First-principles data

Within r2SCAN meta-GGA, Pt4IrRh3 in C2/m, #12 is found to have a Rh 4d electron count per atom (filled states) of 8.2, a DOS-weighted average of E − E_F over occupied Rh 4d states of -2.84 eV, an Ir 5d electron count per atom (filled states) of 7.8, a DOS-weighted average of E − E_F over occupied Ir 5d states of -3.42 eV, a Pt 5d electron count per atom (filled states) of 8.9 and a DOS-weighted average of E − E_F over occupied Pt 5d states of -3.90 eV.

Within r2SCAN+rVV10, MoTiTe3F in P3m1, #156 is found to have a Ti 3d electron count per atom (filled states) of 2.7, a barycentre of the filled part of the Ti 3d band referenced to the valence band edge E_v of -1.86 eV, a Mo 4d electron count per atom (filled states) of 5.4, a barycentre of the filled part of the Mo 4d band referenced to the valence band edge E_v of -2.69 eV, a Te 5s electron count per atom (filled states) of 1.8 and a barycentre of the filled part of the Te 5s band referenced to the valence band edge E_v of -11.63 eV.

HTeSe2 in C2/m, #12 was studied in r2SCAN+rVV10, where its Se 4p electron count per atom (filled states) equals 4.4 and its DOS-weighted average of E − E_F over occupied Se 4p states equals -3.32 eV.

Y6Ca2RaO12 in P-6, #174 was studied in r2SCAN meta-GGA, where its Y 4d electron count per atom (filled states) equals 1.2, its barycentre of the filled part of the Y 4d band referenced to the valence band edge E_v equals -1.87 eV, its O 2p electron count per atom (filled states) equals 5.1 and its barycentre of the filled part of the O 2p band referenced to the valence band edge E_v equals -1.28 eV.

Within r2SCAN meta-GGA, Au3Ag2Cu2 in Cmmm, #65 is found to have a Cu 3d electron count per atom (filled states) of 9.8, a DOS-weighted average of E − E_F over occupied Cu 3d states of -2.52 eV, an Ag 4d electron count per atom (filled states) of 9.9, a DOS-weighted average of E − E_F over occupied Ag 4d states of -4.60 eV, an Au 5d electron count per atom (filled states) of 9.8 and a DOS-weighted average of E − E_F over occupied Au 5d states of -4.76 eV.

Within r2SCAN meta-GGA, Ir2Y in P6_3/mmc, #194 is found to have an Y 4d electron count per atom (filled states) of 2.1, a DOS-weighted average of E − E_F over occupied Y 4d states of -3.03 eV, an Ir 5d electron count per atom (filled states) of 7.9 and a DOS-weighted average of E − E_F over occupied Ir 5d states of -3.27 eV.

Within r2SCAN meta-GGA, BaW2O9Te in Pnma, #62 is found to have a Te 5p electron count per atom (filled states) of 1.8, a barycentre of the filled part of the Te 5p band referenced to the valence band edge E_v of -3.98 eV, an O 2p electron count per atom (filled states) of 4.9 and a barycentre of the filled part of the O 2p band referenced to the valence band edge E_v of -2.44 eV.

H14SiC4N2F6 in P-1, #2 was studied in r2SCAN+rVV10, where its C 2p electron count per atom (filled states) equals 3.1, its barycentre of the filled part of the C 2p band referenced to the valence band edge E_v equals -2.69 eV, its F 2p electron count per atom (filled states) equals 5.7 and its barycentre of the filled part of the F 2p band referenced to the valence band edge E_v equals -1.78 eV.

Within r2SCAN meta-GGA, Mg2Ga2Sn in P4/mbm is found to have a Ga 4s electron count per atom (filled states) of 1.4, a DOS-weighted average of E − E_F over occupied Ga 4s states of -6.13 eV, a Ga 4p electron count per atom (filled states) of 2.7, a DOS-weighted average of E − E_F over occupied Ga 4p states of -3.27 eV, a Sn 5s electron count per atom (filled states) of 1.7 and a DOS-weighted average of E − E_F over occupied Sn 5s states of -6.74 eV.

Within r2SCAN meta-GGA, Co2Ni3Rh2 in C2/m is found to have a Co 3d electron count per atom (filled states) of 7.6, a DOS-weighted average of E − E_F over occupied Co 3d states of -2.96 eV, a Ni 3d electron count per atom (filled states) of 8.8, a DOS-weighted average of E − E_F over occupied Ni 3d states of -2.32 eV, a Rh 4d electron count per atom (filled states) of 8.3 and a DOS-weighted average of E − E_F over occupied Rh 4d states of -3.11 eV.

Within r2SCAN meta-GGA, InBF4 in Pmn2_1, #31 is found to have a F 2p electron count per atom (filled states) of 5.5 and a barycentre of the filled part of the F 2p band referenced to the valence band edge E_v of -4.56 eV.

Within r2SCAN meta-GGA, AuTi2N in P6_3/mmc, #194 is found to have a Ti 3d electron count per atom (filled states) of 2.7, a DOS-weighted average of E − E_F over occupied Ti 3d states of -2.60 eV, an Au 5d electron count per atom (filled states) of 9.6, a DOS-weighted average of E − E_F over occupied Au 5d states of -4.90 eV, a N 2p electron count per atom (filled states) of 4.1 and a DOS-weighted average of E − E_F over occupied N 2p states of -5.66 eV.